GGA-PBEsol gives La8Ru3I4 [R-3m, no. 166] a density of 6.69 g/cm³ and a N(E_F) of 0.55 per eV per atom.
r²SCAN predicts that NiPdGe [P4/nmm, no. 129] has a density of 9.75 g/cm³, an energy above the convex hull of competing phases of -45 meV per atom, an E_coh per atom of 4.65 eV atom⁻¹ and a N(E_F) of 0.15 per eV per atom. In experiments on it, the density is 9.74 g/cm³ (PbFCl type, X-ray density, X-ray diffraction).
r²SCAN+D4 gives PBr3 [Pnma, no. 62] a density of 3.42 g/cm³ and an energy above the convex hull of competing phases of -55 meV per atom. As measured, PBr3 (Pnma) has a density of 3.47 g/cm³ (from unit cell).
r²SCAN gives ordered Ti3In0.5Al0.5N [Fm-3m, no. 225] a density of 5.32 g/cm³, an E_coh per atom of 5.36 eV atom⁻¹ and a N(E_F) of 0.87 per eV per atom.
r²SCAN+rVV10 predicts that BC3 [R-3m, no. 166] has a density of 1.93 g/cm³, an energy above the convex hull of competing phases of 236 meV per atom and an E_coh per atom of 7.16 eV atom⁻¹.
GGA-PBE gives LiMgPS4 [I-4, no. 82] a density of 1.94 g/cm³, an energy above the convex hull of competing phases of 17 meV per atom and an E_coh per atom of 3.54 eV atom⁻¹.
r²SCAN+rVV10 gives ReNF4 [P1] a density of 5.21 g/cm³, an energy above the convex hull of competing phases of 112 meV per atom and an E_coh per atom of 4.50 eV atom⁻¹.
r²SCAN predicts that MoMnB2 [I41md, no. 109] (spin-unpolarized) has a density of 7.80 g/cm³, an E_coh per atom of 5.59 eV atom⁻¹ and a N(E_F) of 1.21 per eV per atom.